First-principles data

ordered Cd₀.₅Hg₀.₅Se (space group I-42d) was studied in PBEsol, where its incompressibility equals 52 GPa.

Mg₃AgCu₂ (space group P4/mmm) was studied in PET-OMAD-S (machine-learned potential), where its incompressibility equals 70 GPa.

Within PET-OMAD-S (machine-learned potential), ordered In₀.₆Ga₀.₂Al₀.₂As (space group R3m) is found to have an incompressibility of 57 GPa.

ordered GaP₀.₄As₀.₆ (space group C2) was studied in SevenNet-0 (machine-learned potential), where its incompressibility equals 67 GPa.

ScTaMo4 (space group F-43m) was studied in HSE06, where its incompressibility equals 218 GPa.

Within SevenNet-0 (machine-learned potential), Mo₂PtRh (space group Pmm2) is found to have an incompressibility of 264 GPa.

Within HSE06, BaPbMo₂O₆ (space group Fm-3m) is found to have an incompressibility of 207 GPa.

TaCoRh₂ (space group P4/mmm) was studied in MACE-MPA-0 (machine-learned potential), where its incompressibility equals 270 GPa.

KIn4I5 (space group I4/m) was studied in PBEsol, where its incompressibility equals 17 GPa.

PtIr₂Cu (space group P4/mmm) was studied in HSEsol, where its incompressibility equals 299 GPa.

Within SevenNet-l3i5+D3(BJ) (machine-learned potential), NaGeAs (space group R3m) is found to have an incompressibility of 28 GPa.

Ba₂SeH₂ (space group I4/mmm) was studied in PBEsol, where its incompressibility equals 38 GPa.

Pt₄Pd₃Al (space group I4/mmm) was studied in SevenNet-0 (machine-learned potential), where its incompressibility equals 163 GPa.

Li₂CdSnS₃Se (space group Cm) was studied in PBEsol, where its incompressibility equals 39 GPa.

YTlGeBr6 (space group P312) was studied in SevenNet-l3i5 (machine-learned potential), where its incompressibility equals 12 GPa.

KSrIrH₆ (space group F-43m) was studied in SevenNet-l3i5 (machine-learned potential), where its incompressibility equals 43 GPa.

Rb2SnH6 (space group Fm-3m) was studied in PBEsol, where its incompressibility equals 15 GPa.

Within PET-OMat-S (machine-learned potential), B₂AlP₂As (space group I-4m2) is found to have an incompressibility of 117 GPa.

Within SevenNet-0 (machine-learned potential), NbCrMo (space group Imma) is found to have an incompressibility of 192 GPa.

ordered Mg₀.₁₂₅Hg₀.₂₅Zn₀.₆₂₅S (space group P3m1) was studied in PET-OMAD-S+D3(BJ) (machine-learned potential), where its incompressibility equals 72 GPa.

ScYN2 (space group P2/m) was studied in r²SCAN, where its incompressibility equals 185 GPa.

Within MACE-MPA-0 (machine-learned potential), TiHf₃Mo₂C₃ (space group P3m1) is found to have an incompressibility of 177 GPa.

PtAl₄Si (space group P4/mmm) was studied in PBEsol, where its incompressibility equals 109 GPa.

TiHfNiAu (space group P4mm) was studied in PBEsol, where its incompressibility equals 155 GPa.